First-principles data

An O atom (bonded to 1 In, 1 Ga and 1 Zn at 1.82 to 2.13 Å) in amorphous InGaZnO4 quenched at 3 K/ps (quenched structure 3, no defects) was studied in r²SCAN (remark: such values missed their lab check; a learned potential made the glass), where its C_Q (e²qQ/h) of ¹⁷O equals 4.57 MHz and its electric field gradient asymmetry parameter equals 0.65.